Simulation summary

With HSE06 hybrid DFT, we obtain for the complex formed by hafnium-site yttrium and hafnium-site titanium in monoclinic HfO$_2$ (remark: the host may rearrange around Ti_Hf–Y_Hf(+1)) a binding energy of the complex for Ti$_{\mathrm{Hf}}$[+] + Y$_{\mathrm{Hf}}$[0] → (Ti$_{\mathrm{Hf}}$-Y$_{\mathrm{Hf}}$)[+] (positive means attraction) of 0.33 eV.